Simulation summary

With r²SCAN+rVV10, we obtain for a surface Si atom (bonded to 3 Si, and to N of the adsorbate; 0.4 Å below the adsorbate-free surface's top heavy atom) beside the adsorbed product of the step Hf(NEtMe)4 → Hf(NEtMe)3* + NEtMe* on bare (100)-oriented silicon surface with asymmetric dimers in a primitive (2×2) pattern (coverage 0.85 per nm²) (remark: the product may have lower forms) a smallest bond length d(Si–Si) of 2.36 Å, a d$_{max}$(Si–Si) of 2.39 Å and a silicon–nitrogen bond distance to the adsorbate of 1.87 Å.